Computed values

Compound, Space group, Theory, Result
C16H14IN3O2, P1, r²SCAN+rVV10, elastic constant (C45) 1.5 GPa; elastic constant (C46) 0.2 GPa; elastic constant (C56) 0.1 GPa
C8H8CuN2O6, P21/c, r²SCAN+rVV10, magnetisation 0.048 T
V5Mn4Co, P4/mmm, DFT-r2SCAN, wavelength (dip in reflectance) 580 nm; reflectance (dip in reflectance) 49 %
Ca3Rh7B2, R-3m, DFT-r2SCAN, volume 16 Å³ per atom